Calculated properties

- porous organosilicate glass (SiCOH) with two methyl groups to three Si (modelled as Si27C18O45H54), reaction Si-O + H2O → Si-OH + H-O of one molecule with one Si-O bond, at one 1.63 Å bond picked as typical, with the attacked Si bonded to 3 O and 1 C, and the leaving O to 2 Si at an angle of 134° to the bond: r2SCAN+rVV10 (remark: this method missed its lab check on reaction energies; the glass is a bond-switching model) reaction energy (from the free gas and the empty glass, negative if favourable) -0.15 eV
- amorphous InGaZnO4 (cooled at 270 K/ps), O atom (bonded to 1 In, 1 Ga and 1 Zn; 2.69 Å from the defect) at an O vacancy holding one H (charge -1; as H on metal; the missing O was bonded to 1 In, 1 Ga and 2 Zn; nearest metals Ga at 1.9 Å, Zn at 2.1 Å, In at 2.3 Å, Ga at 2.4 Å and Zn at 2.5 Å): LAK on r2SCAN geometries (remark: such values missed their lab check; a learned potential made the glass; metals trap two of the electrons, and in HSE06 such forms are almost never as stable as charge +1) quadrupole coupling C_Q of ¹⁷O 4.82 MHz
- gaseous ZnH(OiPr), name: hydrido(isopropoxo)zinc: binary-encounter-Bethe (BEB) theory on Hartree-Fock orbitals with an ωB97M-V threshold (remark: not checked against measurements) electron-impact ionization rate coefficient (Maxwellian electrons, kT = 2 eV) 3.1e-16 m³/s, electron-impact ionization rate coefficient (Maxwellian electrons, kT = 3 eV) 2.4e-15 m³/s, electron-impact ionization rate coefficient (Maxwellian electrons, kT = 5 eV) 1.6e-14 m³/s, electron-impact ionization rate coefficient (Maxwellian electrons, kT = 10 eV) 8.4e-14 m³/s
- the reaction Ti(CH3CH(CH3)O)N* → TiN* + CH3CH(CH3)O* on N/Ti-terminated TiN(100): harmonic transition-state theory on r2SCAN+rVV10//rev-vdW-DF2 (remark: the same calculation in rev-vdW-DF2 missed its lab check on barriers) log10 of the forward rate constant in s⁻¹ (200 °C) -5.8, log10 of the forward rate constant in s⁻¹ (300 °C) -2.5, log10 of the forward rate constant in s⁻¹ (400 °C) -0.3, log10 of the backward rate constant in s⁻¹ (300 °C, per site at unit coverages) 8.3
- gaseous InMe2(OCH2CF3), name: dimethyl(2,2,2-trifluoroethoxo)indium: ωB97M-V//ωB97X-D3(BJ) root-mean-square radius of the extra electron's orbital in the relaxed anion 2.2 Å
- amorphous TiO2 with 4.1 OH per nm², reaction C6H11O* + H2O → C6H12O + OH* at a full inhibitor layer of 3-hexyne (bound by hexyne + H* → C6H11*; 2.7 per nm²), 1.46 nm² cell: rev-vdW-DF2//r2SCAN+rVV10 (remark: r2SCAN+rVV10 missed its lab check on layers' densities and losses; one patch of a glass that a learned potential made) activation barrier (from the adsorbed state) 0.90 eV, transition-state energy (relative to the separated reactants) 0.17 eV, reaction energy (from the separated reactants to the adsorbed products) -0.07 eV, reaction energy (from the separated reactants to the separated products) 0.45 eV, desorption energy of the gaseous product 0.52 eV
- orthorhombic (Pca2_1) ZrO2(111) ferroelectric capacitor with Ti(0001) electrodes at zero bias, 6 cation planes thick, hcp Ti strained to fit the film, single domain, polarization counted from cubic fluorite: r2SCAN+rVV10 (remark: not checked against measurements; the electrode is strained by up to 7.4%; an electrode reconstructed; an interface reacted) out-of-plane electric field in the film (negative if it opposes the polarization) 0.7 MV/cm
- tetragonal P42/nmc ZrO2 with Ti substituting 6.25% of the cations, clamped to the polar phase's (111) plane at -1% biaxial strain, in its own lowest orientation, one quasi-random Zr30Ti2O64 cell: r2SCAN+rVV10 effective coordination number of Ti 4.2, mean bond length of Ti 1.891 Å, effective coordination number of Zr 6.5, mean bond length of Zr 2.144 Å, effective coordination number of O 3.1, mean bond length of O 2.125 Å
- bond scission in SiF4* giving SiF3* + F* on Si-terminated tetragonal MoSi2(112) after adsorption of an additional 7.3 Si atoms nm⁻², 1.24 nm² cell: r2SCAN+rVV10//rev-vdW-DF2 (remark: not checked against measurements; the surface itself rearranges; the layer rearranges into a lower form than its reference; the search may have missed a lower arrangement of the layer) reaction energy (each species adsorbed separately) -0.90 eV
- alpha-aluminum oxide in R-3c, rhombohedral, Rh incorporated on the Al sublattice, net spin 0 μB at charge 0 and 1 μB at charge -1: HSE06 + one-dimensional multiphonon theory (remark: from an extrapolated curve; such values missed their lab check badly, and real capture can be far faster) direct multiphonon capture cross-section at 300 K (electron capture at charge 0) 8.6e-17 cm², direct multiphonon capture cross-section at 150 K (electron capture at charge 0) 9.2e-17 cm², direct multiphonon capture cross-section at 450 K (electron capture at charge 0) 1.1e-16 cm², direct multiphonon capture coefficient at 300 K (electron capture at charge 0) 1.6e-09 cm³/s, activation energy of the capture cross-section near 300 K (electron capture at charge 0) 0.01 eV
- (01-12) InF3 surface, reaction In* + 3 F* + 3 C2H6(g) → In vacancy + In(C2H5)3(g) + 3 HF(g) at a top In atom (originally bonded to 6 F), 1.17 nm² cell: ωB97M-V//r2SCAN+rVV10 (remark: r2SCAN+rVV10 missed its lab check on which materials etch) overall reaction energy per atom removed 7.59 eV
- interstitial O atom in the vicinity of the a-HfO2/a-InGaZnO4 interface, 0.5 Å into the amorphous HfO2 from interface 1, bonded to 1 Hf + 1 O + 1 Zn at charge 0, bonded to 1 Hf + 1 In + 1 Zn at charge -2: HISS (remark: one site in one model; a metastable level in HSE06; includes a wider rearrangement of the stack; not converged with the cell's size; its depth differs with its charge; the same calculation in HSE06 missed its lab check) transition level above valence band of amorphous InGaZnO4 (-1/-2) 1.75 eV
- polar Pca2₁ HfO2 containing Sr on 3.12% of cation sites together with compensating O-site vacancies on 1.56% of O sites, clamped to the polar phase's (111) plane at -1% biaxial strain, in its own lowest orientation, one quasi-random Hf31SrO63 cell: LDA (remark: not checked against measurements) shortest edge of the pseudocubic cell 4.965 Å, middle edge of the pseudocubic cell 5.002 Å, longest edge of the pseudocubic cell 5.171 Å
- silver segregated at the Mo(001)∥TiN(001) coincidence interface, one solute atom per 0.79 nm², matched at 8:9 surface cells, rotated by 45°, TiN strained by -0.7% and -0.7%: r2SCAN (remark: this method missed its lab check; an idealized interface, with no sites tried inside the TiN) Rice-Wang change in the work of separation per solute atom (negative if embrittling) (solute on the Mo fracture surface) -0.19 eV, change in the work of separation per area (solute on the Mo fracture surface) -0.04 J/m²
- clean NiAl(110), Ru atom (in a molecule with no bond to the surface; bonded to 10 C) of intact adsorbed Ru(EtCp)2, coverage 1.08 per nm²: PBEsol ΔSCF on r2SCAN+rVV10 geometries (remark: its lab check passed, but had no case like this; its calibration, in a metal, may not carry over; the hole is probably overscreened in this small cell; a charge-transfer final state, so the main line may lie higher; less sure for a transition metal in a compound) core-level Ru 3d5/2 binding energy (from the Fermi level, calibrated to one measured line) 280.08 eV
- α-cristobalite SiO2 (101) with silanol number αOH = 4.9 nm⁻² (single silanols), surface O atom (bonded to H and Si, and to Hf of the adsorbate; 0.1 Å above the adsorbate-free surface's top heavy atom) beside the adsorbed product of the step B-O-H* + HfCl4 → B-O-HfCl3* + HCl (earlier: BCl3 binds at O-H and loses Cl as HCl, then H2O replaces the grafted group's Cl with OH, releasing HCl (twice)), coverage 0.61 per nm²: HSE06 ΔSCF on r2SCAN+rVV10 geometries (remark: its lab check passed, but had no case like this; the product may have lower forms) core-level O 1s binding energy (from the vacuum level of the adsorbate-free surface, calibrated to one measured line) 539.13 eV, core-level O 1s binding-energy shift (relative to the substrate's own line) 1.17 eV